Calculated properties

Formula, Symmetry, Case, Functional, Remark, Result
Hf6VAs2, P-62m, -, TASK, -, electronic density of states near the Fermi level (within about 0.2 eV) 0.659 states/eV per atom
Mg2ZnSi, -, "(010) film, about 8 Å thick (on the ordered crystal's own axes)", HSE06, -, electronic density of states near the Fermi level (within about 0.2 eV) 0.379 states/eV per atom
BaPtZn, P63/mmc, "(11-20) surface, film thickness 8.8 Å", r2SCAN+SOC, -, electronic density of states near the Fermi level (within about 0.2 eV) 0.418 states/eV per atom
Hf2Zr2C3, P-1, "(001) surface, film thickness 16.8 Å", MS-B86bl, -, electronic density of states near the Fermi level (within about 0.2 eV) 0.511 states/eV per atom
Pt2Se3Te, P2/m, "sheet, 2 layers", BEEF-vdW, -, electronic density of states near the Fermi level (within about 0.2 eV) 0.229 states/eV per atom
Fe2CoPt3, P2/m, -, HSE06, -, electronic density of states near the Fermi level (within about 0.2 eV) 0.375 states/eV per atom; spin polarization near EF -45.13 %; largest local magnetic moment (spin contribution) 3.552 μ_B
Hf3CoGa3, C2/m, "(001) surface, film thickness 12.4 Å", PBEsol, -, electronic density of states near the Fermi level (within about 0.2 eV) 0.828 states/eV per atom
TiV5Mn4, P4/mmm, -, PBEsol, -, electronic density of states near the Fermi level (within about 0.2 eV) 0.526 states/eV per atom; G_VRH 107.7 GPa; VRH Young's modulus 279.4 GPa; elastic stiffness constant C11 464.5 GPa; elastic stiffness constant C12 112.8 GPa; elastic stiffness constant C13 132.1 GPa
TiV5, -, "(110)-oriented slab, ~14 Å slab cut parallel to {211} of the cubic parent structure, with Nb occupying the outermost V sites", LDA, -, electronic density of states near the Fermi level (within about 0.2 eV) 1.443 states/eV per atom
MgScNi, P4/mmm, "(110) surface, film thickness 9.0 Å", PBEsol, -, electronic density of states near the Fermi level (within about 0.2 eV) 0.743 states/eV per atom
Au2AgZn, P4/mmm, "(110) surface, 6.3 Å film", HSE06, doubtful, electronic density of states near the Fermi level (within about 0.2 eV) 0.253 states/eV per atom
VRh2Ga, I4/mmm, "(100) surface, film thickness 3.9 Å", PBEsol, -, electronic density of states near the Fermi level (within about 0.2 eV) 0.889 states/eV per atom; spin polarization near EF -17.33 %; largest local magnetic moment (spin contribution) 0.634 μ_B